{"compound": "rhombohedral BiHfTe", "space_group": "R-3m", "system": "atomically thin sheet, 4 ML", "method": "r2SCAN+D3(BJ)", "cleaving energy [J/m^2]": 0.42}
{"compound": "rhombohedral Fe9NbTa2", "space_group": "R-3m", "system": "neutral Fe vacancy (site 2 of 3), 36-atom supercell", "method": "BEEF-vdW", "density of states within about 0.4 eV of the Fermi energy [states/eV per atom]": 1.104, "spin polarization near the Fermi level [%]": -11.07, "total magnetization of the cell [μ_B]": 42.51, "maximum local spin moment [μ_B]": 2.194}
{"compound": "tetragonal HfRb4Te4(110) surface", "space_group": "I-42m", "system": "20.9 Å thick", "method": "N12", "conduction band minimum below the vacuum level [eV]": 1.64}
{"compound": "monoclinic Nb4Ta2As3P3", "space_group": "Cm", "system": "neutral Nb vacancy (site 4 of 4), 36-atom supercell, referenced to the pure elements", "method": "r2SCAN+SOC", "remark": "doubtful: it includes the strain energy of another functional's geometry", "formation enthalpy [eV]": 4.11}
{"compound": "Hf5Fe4Ga", "space_group": "P4/mmm", "system": "(110) surface, 8.8 Å film", "method": "DFT (r2SCAN)", "net spin moment [Bohr magnetons per atom]": 0.33}
{"compound": "trigonal Sn2As2Te5", "space_group": "P-3m1", "system": "substitutional Cl on the Te site (next to 3 As and 3 Sn), sublattice concentration 1/20", "method": "hybrid DFT (HSE06)", "remark": "doubtful", "total magnetization of the cell [μ_B]": 0.500, "maximum local spin moment [μ_B]": 0.028}
{"compound": "tetragonal Zn2Pd3Ti(101) surface", "space_group": "P4/mmm", "system": "11.0 Å thick", "method": "AM05", "density of states within about 0.2 eV of the Fermi energy [states/eV per atom]": 0.659, "spin polarization near the Fermi level [%]": 3.44, "maximum local spin moment [μ_B]": 0.594}
{"compound": "orthorhombic TiGeO4", "space_group": "Cmmm", "system": "substitutional Ga on the Ge site, sublattice concentration 1/4", "method": "DFT (PBEsol)", "substitution energy E_sub [eV]": 1.23}